Calculated properties

With HSE06 hybrid DFT, we obtain for a neutral missing nitrogen atom (v<sub>N</sub>) (site 3 of 6) in ordered Al<sub>0.5</sub>Ga<sub>0.5</sub>B<sub>2</sub>N<sub>3</sub> (No. 6) (24-site supercell) a calculated largest eigenvalue gap in the neighborhood of the Fermi level of 2.433 eV, a calculated energy gap between occupied and unoccupied states of 0.854 eV, a cell spin magnetic moment of 1 μ_B and a largest single-site spin moment (m<sub>max</sub>) of 0.302 μ_B.